DFT results

Ti3Ta2NbC6 (C2/m), (100) surface, 14.0 Å film
functional: DFT-r2SCAN
vacuum work function: 3.9 eV

ordered W0.5Mo0.5Te2 (Pmn21), two-dimensional structure, 2L
functional: PBE+D3(BJ)
vacuum work function: 4.4 eV

HfCo2Si2(100) surface (I4/mmm), 5.5 Å thick film
functional: DFT-PBEsol
vacuum work function: 4.6 eV

Au2Pd(001) surface (I4/mmm), 6.0 Å thick film
functional: DFT-r2SCAN
vacuum work function: 5.2 eV

LuThAl6 (P-6m2), (11-20) surface, 12.6 Å film
functional: DFT-PBEsol
vacuum work function: 3.9 eV

MoTiN2(10-10) surface (P-3m1), 9.8 Å thick film
functional: DFT-PBE
vacuum work function: 4.2 eV

CuCoGe2(100) surface (Pmn21), 8.7 Å thick film
functional: WC
vacuum work function: 4.6 eV

MoP(11-20) surface (P-6m2), 6.4 Å thick film
functional: DFT-PBE
vacuum work function: 4.7 eV